Computed values

We ran optB88-vdW//r2SCAN+rVV10 on the reaction O-[C3H9Si]* + Cu(hfac)2 → O-Cu(hfac)* + [C3H9Si]hfac (Cu(hfac)2 = bis(hexafluoroacetylacetonato)copper) at a full inhibitor layer of (dimethylamino)trimethylsilane (bound by SiMe3(NMe2) + H* → SiC3H9* + C2H7N; 2.8 per nm²), less one molecule per cell, on amorphous SiO2 with 4.1 OH per nm² (1.45 nm² cell) (remark: not checked against measurements; from a constrained structure, not a true saddle; one patch of a glass that a learned potential made; the slab has a lower form) and found that its transition-state energy (relative to the separated reactants) is 0.98 eV and its activation barrier (from the adsorbed state) is 2.28 eV.

We ran rev-vdW-DF2//r2SCAN+rVV10 on the reaction Ru(tmm)(CO)3 → C7H5O3Ru* + H* (by C-H scission; Ru(tmm)(CO)3 = tricarbonyl(trimethylenemethane)ruthenium) at a full inhibitor layer of butylphosphonic acid (bound by BuPO3H2 → PC4H10O3* + ½ H2; 5.4 per nm²) on bare cobalt(0001) (1.47 nm² cell) (remark: not checked against measurements; from a constrained structure, not a true saddle; the inhibitors move aside, over an unknown barrier) and found that its transition-state energy (relative to the separated reactants) is 7.88 eV, its activation barrier (from the adsorbed state) is 8.17 eV and its shift of the transition-state energy by the inhibitor (inhibited less uninhibited surface, each at its best site) is 10.07 eV.

When the reaction Ru(EtCp)2 → C14H17Ru* + H* (by C-H scission, with the H going to the surface's O; Ru(EtCp)2 = bis(ethylcyclopentadienyl)ruthenium) at a full inhibitor layer of aniline (bound by aniline → C6H6N* + ½ H2; 4.0 per nm²), less one molecule per cell, on Ru(0001), with a quarter layer of O in hcp hollows (2×2) (1.76 nm² cell) is calculated with r2SCAN+rVV10 (remark: not checked against measurements; an unconfirmed saddle), the transition-state energy (relative to the separated reactants) is 0.23 eV, the activation barrier (from the adsorbed state) is 1.11 eV and the shift of the transition-state energy by the inhibitor (inhibited less uninhibited surface, each at its best site) is 1.05 eV.

We ran r2SCAN+rVV10 on the reaction Mo(cht)(CO)3 → C10H7MoO3* + H* (by C-H scission; Mo(cht)(CO)3 = tricarbonyl(cycloheptatriene)molybdenum) at a full inhibitor layer of aniline (bound by aniline → C6H6N* + ½ H2; 2.7 per nm²) on bare tungsten(110) (1.48 nm² cell) (remark: not checked against measurements; from a constrained structure, not a true saddle) and found that its transition-state energy (relative to the separated reactants) is 0.57 eV, its activation barrier (from the adsorbed state) is 1.34 eV and its shift of the transition-state energy by the inhibitor (inhibited less uninhibited surface, each at its best site) is 6.68 eV.

We ran rev-vdW-DF2//r2SCAN+rVV10 on the reaction [C6H5O3P]H* + Hf(NMe2)4 → [C6H5O3P]Hf(NMe2)3* + HNMe2 (Hf(NMe2)4 = tetrakis(dimethylamido)hafnium) at a full inhibitor layer of phenylphosphonic acid (bound by PhPO3H2 + OH* → PC6H5O3* + H* + H2O; 3.3 per nm²) on non-crystalline HfO$_2$ with 6.7 surface OH groups per square nanometer (1.19 nm² cell) (remark: not checked against measurements; one patch of a glass that a learned potential made; the top may be a constrained point on the way into the layer) and found that its transition-state energy (relative to the separated reactants) is 0.31 eV.

When the reaction Hf(NMe2)4 → Hf(NMe2)3* + NMe2* (Hf(NMe2)4 = tetrakis(dimethylamido)hafnium) at a full inhibitor layer of butanal (bound by butanal → C4H7O* + ½ H2; 5.4 per nm²), less one molecule per cell, on bare platinum(111) (1.67 nm² cell) is calculated with r2SCAN+rVV10 (remark: not checked against measurements; from a constrained structure, not a true saddle; the reference layer relaxed to a lower form), the transition-state energy (relative to the separated reactants) is 1.44 eV, the activation barrier (from the adsorbed state) is 2.23 eV and the shift of the transition-state energy by the inhibitor (inhibited less uninhibited surface, each at its best site) is 4.82 eV.

We ran HSE06-D3(BJ)//r2SCAN+rVV10 on the reaction O-H* + Ru(EtCp)2 → O-Ru(EtCp)* + EtCpH (Ru(EtCp)2 = bis(ethylcyclopentadienyl)ruthenium) at a full inhibitor layer of butylphosphonic acid (bound by BuPO3H2 → PC4H10O3* + H*; 2.8 per nm²) on wurtzite-structure (B4) CoO(0001) with 5.7 bridging OH per nm², standing in for the native oxide of cobalt (1.40 nm² cell) (remark: not checked against measurements; an unconfirmed saddle) and found that its transition-state energy (relative to the separated reactants) is 3.63 eV, its activation barrier (from the adsorbed state) is 4.60 eV and its shift of the transition-state energy by the inhibitor (inhibited less uninhibited surface, each at its best site) is 2.46 eV.

We ran HSE06-D3(BJ)//r2SCAN+rVV10 on the reaction O-H* + Ru(tmm)(CO)3 → O-Ru(CO)3(tmm·H)* (Ru(tmm)(CO)3 = tricarbonyl(trimethylenemethane)ruthenium) at a full inhibitor layer of (dimethylamino)trimethylsilane (bound by SiMe3(NMe2) + H* → SiC3H9* + C2H7N; 2.3 per nm²), less one molecule per cell, on hydroxylated rutile SnO$_2$(110), with 4.7 terminal OH and 4.7 bridging OH per nm² (1.29 nm² cell) (remark: not checked against measurements; sensitive to the slab's thickness) and found that its transition-state energy (relative to the separated reactants) is 0.68 eV, its activation barrier (from the adsorbed state) is 1.44 eV, its shift of the transition-state energy by the inhibitor (inhibited less uninhibited surface, each at its best site) is 0.03 eV and its reaction energy (from the separated reactants to the adsorbed products) is -0.57 eV.

We ran rev-vdW-DF2//r2SCAN+rVV10 on the reaction Mo(NMe2)3* + H2 → MoH(NMe2)2* + HNMe2 (with further changes of bonds) on hydroxylated monoclinic ZrO2(-111), with 4.5 bridging OH per nm², carrying the product of O-H* + Mo(NMe2)4 → O-Mo(NMe2)3* + HNMe2 (1.33 nm² cell) (remark: not checked against measurements; a barrierless path may exist; the precursor's own reaction is doubtful) and found that its transition-state energy (relative to the separated reactants) is 0.79 eV.

When the reaction O-H* + HfCl4 → O-HfCl3* + HCl at a full inhibitor layer of bis(dimethylamino)dimethylsilane (bound by SiMe2(NMe2)2 + H* → SiC4H12N* + C2H7N; 2.0 per nm²) on amorphous MoO$_3$ with 4.1 × 10¹⁴ OH/cm² (model of Mo native oxide) (1.46 nm² cell) is calculated with optB88-vdW//r2SCAN+rVV10 (remark: not checked against measurements; from a constrained structure, not a true saddle; one patch of a glass that a learned potential made; the products lie above the transition state; the top may be a constrained point on the way into the layer), the transition-state energy (relative to the separated reactants) is -0.86 eV and the shift of the transition-state energy by the inhibitor (inhibited less uninhibited surface, each at its best site) is -0.20 eV.

When the reaction O-[C6H12BO2]* + MoO2Cl2 → O-MoO2Cl* + [C6H12BO2]Cl at a full inhibitor layer of pinacolborane (bound by HBpin + H* → BC6H12O2* + H2; 2.7 per nm²) on non-crystalline Al$_2$O$_3$ with 7.2 surface OH groups per square nanometer (1.11 nm² cell) is calculated with optB88-vdW//r2SCAN+rVV10 (remark: not checked against measurements; an unconfirmed saddle; one patch of a glass that a learned potential made; the slab has a lower form), the transition-state energy (relative to the separated reactants) is 0.10 eV and the activation barrier (from the adsorbed state) is 0.86 eV.

We ran rev-vdW-DF2//r2SCAN+rVV10 on the reaction [C4H9S]* + Ta(NtBu)(NMe2)3 → NMe2* + [C4H9S]Ta(NtBu)(NMe2)2 (Ta(NtBu)(NMe2)3 = (tert-butylimido)tris(dimethylamido)tantalum) at a full inhibitor layer of butanethiol (bound by BuSH → C4H9S* + ½ H2; 6.1 per nm²) on bare Cu(111) (1.48 nm² cell) (remark: not checked against measurements; a surface atom is drawn up, over an unknown barrier; an inhibitor lifts off the surface, over an unknown barrier; from a constrained structure, not a true saddle) and found that its transition-state energy (relative to the separated reactants) is 2.43 eV and its activation barrier (from the adsorbed state) is 2.96 eV.

When the reaction Hf(NMe2)4 → Hf(NMe2)3* + NMe2* (Hf(NMe2)4 = tetrakis(dimethylamido)hafnium) at a full inhibitor layer of (dimethylamino)trimethylsilane (bound by SiMe3(NMe2) + H* → SiC3H9* + C2H7N; 2.8 per nm²) on hydroxylated (0001) surface of wurtzite ZnO with 5.6 bridging OH groups per nm² (1.44 nm² cell) is calculated with optB88-vdW//r2SCAN+rVV10 (remark: not checked against measurements; an unconfirmed saddle; the polar slab has an unscreened field), the transition-state energy (relative to the separated reactants) is 1.81 eV, the activation barrier (from the adsorbed state) is 2.57 eV and the shift of the transition-state energy by the inhibitor (inhibited less uninhibited surface, each at its best site) is 4.70 eV.

We ran RPBE//r2SCAN+rVV10 on the reaction Rh(acac)3 → Rh(acac)2* + acac* (Rh(acac)3 = tris(acetylacetonato)rhodium) on bare TiN(100) surface (1.78 nm² cell) (remark: r2SCAN+rVV10 missed its lab check on barriers; a higher saddle may lie on the way) and found that its transition-state energy (relative to the separated reactants) is -0.23 eV.

We ran optB88-vdW//r2SCAN+rVV10 on the reaction O-H* + Ru(tmm)(CO)3 → O-Ru(CO)3(tmm·H)* (Ru(tmm)(CO)3 = tricarbonyl(trimethylenemethane)ruthenium) at a full inhibitor layer of (dimethylamino)trimethylsilane (bound by SiMe3(NMe2) + H* → SiC3H9* + C2H7N; 3.3 per nm²), less one molecule per cell, on Si$_{0.5}$Ge$_{0.5}$(100) with Si-OH and Ge-H on every dimer, zigzagging between the two sides of the row (1.22 nm² cell) (remark: not checked against measurements; one random arrangement of the alloy) and found that its transition-state energy (relative to the separated reactants) is 0.65 eV, its activation barrier (from the adsorbed state) is 1.39 eV, its shift of the transition-state energy by the inhibitor (inhibited less uninhibited surface, each at its best site) is 0.42 eV and its reaction energy (from the separated reactants to the adsorbed products) is -0.28 eV.

When the reaction N-H* + Ru(PhEt)(Et-chd) → N-Ru(PhEt)(Et-chd·H)* (Ru(PhEt)(Et-chd) = (1-ethyl-1,4-cyclohexadiene)(ethylbenzene)ruthenium) on amorphous Si$_3$N$_4$ with F and NH surface densities of 4.3 and 4.3 nm⁻², respectively (1.16 nm² cell) is calculated with optB88-vdW//r2SCAN+rVV10 (remark: r2SCAN+rVV10 missed its lab check on barriers; a lower path may exist; its edge-sharing tetrahedra may be unusually reactive; one patch of a glass that a learned potential made; the saddle may be that of another motion; the slab has a lower form), the transition-state energy (relative to the separated reactants) is 0.36 eV.